{"compound": "B4P3N", "space_group": "Imm2", "system": "+1% biaxial strain in the (010) plane", "method": "evGW@r2SCAN", "calculated minimum direct energy gap [eV]": 1.469}